rev-vdW-DF2 gives Cu2WS2Se2 [P2] (+4.5% uniaxial strain along [010]) a strain energy E_s of 11.29 meV per atom.

PET-MAD-S 1.6 (machine-learned potential) predicts that α-silicon nitride [P31c] (+2.4% strain along [11-20], no Poisson relaxation) has a strain energy E_s of 7.456 meV per atom and a longitudinal stress in uniaxial tension (+) or compression (−) of 9.429 GPa.

PBEsol predicts that ScInN2 [R-3m] (-1.2% equibiaxial strain in (0001)) has a strain energy E_s of 5.103 meV per atom and a mean in-plane normal stress in the tension-positive convention of -5.607 GPa.

PET-OMat-S (machine-learned potential) gives Sr2BN2Br [R-3m] (-3% biaxial strain parallel to (0001), zero out-of-plane strain) a strain energy E_s of 14.61 meV per atom and a mean in-plane normal stress in the tension-positive convention of -3.784 GPa.

MACE-MPA-0 (machine-learned potential) predicts that Hf4CrN5 [I4/m] (-3% biaxial strain in the (001) plane) has a strain energy E_s of 33.80 meV per atom and a mean in-plane normal stress in the tension-positive convention of -18.17 GPa.

CHGNet 0.3.0+D3(BJ) (machine-learned potential) predicts that SiBr3 (hexabromodisilane) [C2/m] (under +2.25% shear between [100] and [010]) has a strain energy E_s of 0.153 meV per atom and a stress in shear of 0.075 GPa.

revPBE gives TaAl [P4/mmm] ([001] axis strained uniaxially by +2%) a strain energy E_s of 3.287 meV per atom and a longitudinal stress in uniaxial tension (+) or compression (−) of 3.473 GPa.

LDA predicts that LiSbO2 [P4mm] (+1.6% strain along [110], no Poisson relaxation) has a strain energy E_s of 2.288 meV per atom and a longitudinal stress in uniaxial tension (+) or compression (−) of 3.497 GPa.

PBE gives Zn2HfSnN4 [Pc] (+1.5% uniaxial strain along [010], other dimensions held) a strain energy E_s of 2.051 meV per atom and a longitudinal stress in uniaxial tension (+) or compression (−) of 3.094 GPa.

PET-MAD-S 1.6 (machine-learned potential) gives Ca2ZnN2 [I4/mmm] (+0.8% equibiaxial strain in (001)) a strain energy E_s of 1.075 meV per atom and a mean in-plane normal stress in the tension-positive convention of 1.324 GPa.

r2SCAN gives Zn2SSe [P3m1] (+2% equibiaxial strain in (0001)) a strain energy E_s of 7.292 meV per atom and a mean in-plane normal stress in the tension-positive convention of 2.649 GPa.

CHGNet 0.3.0 (machine-learned potential) gives Ca2PI [R-3m] (+2.4% strain along [11-20], no Poisson relaxation) a strain energy E_s of 2.583 meV per atom and a longitudinal stress in uniaxial tension (+) or compression (−) of 1.147 GPa.

PBEsol gives Pb2HfZrO6 [I4mm] (+2% biaxial strain parallel to (110), zero out-of-plane strain) a strain energy E_s of 10.26 meV per atom and a mean in-plane normal stress in the tension-positive convention of 5.779 GPa.

rVV10 gives Mo2S3Te [P3m1] ([11-20] axis strained uniaxially by -1%) a strain energy E_s of 1.090 meV per atom and a longitudinal stress in uniaxial tension (+) or compression (−) of -1.740 GPa.

CHGNet 0.3.0 (machine-learned potential) gives Ba2YTaO6 [P4/mmm] (-2% uniaxial strain along [110]) a strain energy E_s of 4.233 meV per atom and a longitudinal stress in uniaxial tension (+) or compression (−) of -4.408 GPa.

r2SCAN+D3(BJ) predicts that Cd2ZnCl6 [P-3m1] ([11-20] axis strained uniaxially by +1.5%) has a strain energy E_s of 0.540 meV per atom and a longitudinal stress in uniaxial tension (+) or compression (−) of 0.605 GPa.